Computed values

## titanium aluminide (space group P4/mmm), He interstitial ($\mathrm{He_{i}}$), under 1 bar of He, if no compound forms
r2SCAN+rVV10 on rescaled r2SCAN geometries results
remark: not checked against measurements; run without spin, though r2SCAN would give the crystal moments
log₁₀ c$_{eq}$ (dissolved He atoms per host atom, T = 100 °C): -54.6
log₁₀ c$_{eq}$ (dissolved He atoms per host atom, T = 400 °C): -33.0
log₁₀ c$_{eq}$ (dissolved He atoms per host atom, T = 800 °C): -22.9

## iridium monosilicide (space group Pnma), He interstitial ($\mathrm{He_{i}}$), under 1 bar of He, if no compound forms
r2SCAN+rVV10 on rescaled r2SCAN geometries results
remark: not checked against measurements
log₁₀ c$_{eq}$ (dissolved He atoms per host atom, T = 100 °C): -54.4
log₁₀ c$_{eq}$ (dissolved He atoms per host atom, T = 400 °C): -33.3
log₁₀ c$_{eq}$ (dissolved He atoms per host atom, T = 800 °C): -23.4

## tungsten disilicide (space group I4/mmm), He interstitial ($\mathrm{He_{i}}$), under 1 bar of He, if no compound forms
DFT-r2SCAN results
remark: not checked against measurements
log₁₀ c$_{eq}$ (dissolved He atoms per host atom, T = 100 °C): -86.8
log₁₀ c$_{eq}$ (dissolved He atoms per host atom, T = 400 °C): -51.1
log₁₀ c$_{eq}$ (dissolved He atoms per host atom, T = 800 °C): -34.6

## tungsten mononitride (space group Pm$\bar{3}$m), He interstitial ($\mathrm{He_{i}}$), under 1 bar of He, if no compound forms
r2SCAN+rVV10 on rescaled r2SCAN geometries results
remark: not checked against measurements
log₁₀ c$_{eq}$ (dissolved He atoms per host atom, T = 100 °C): -27.7
log₁₀ c$_{eq}$ (dissolved He atoms per host atom, T = 400 °C): -18.6
log₁₀ c$_{eq}$ (dissolved He atoms per host atom, T = 800 °C): -14.4